Simulation summary

Calculations on the gas-phase reaction BCl2(NC4H8) → BCl2 + NC4H8 (NC4H8: pyrrolidino) with r2SCAN-D4//PBE0-D3(BJ) (remark: not checked against measurements) yield a bond dissociation enthalpy (BDE) at 298 K of 484.6 kJ/mol. With PBE0-D3(BJ), we obtain for the gas-phase reaction AuMe3(CO) → AuMe3 + CO (remark: this method missed its lab check) a bond dissociation enthalpy (BDE) at 298 K of 108.8 kJ/mol and a molar reaction entropy Δ_rS_m at 298 K and 1 bar of 160 J/(mol K).